Calculated properties

- RbTi3N4 (P21/c): r2SCAN meta-GGA enthalpy of formation -1.50 eV atom⁻¹
- Ca3ScAlSiS8 (P21/m): r2SCAN meta-GGA enthalpy of formation -1.87 eV atom⁻¹